{"formula": "gaseous bis(cyclopentadienyl)iron (FeCp2)", "case": "Fe atom (bonded to 10 C), isolated molecule", "xc": "r2SCAN ΔSCF on r2SCAN+rVV10 geometries", "remark": "its calibration, in a metal, may not carry over; less sure for a transition metal in a compound", "core-level Fe 2p3/2 binding energy (from the vacuum level, calibrated to one measured line) [eV]": 713.31}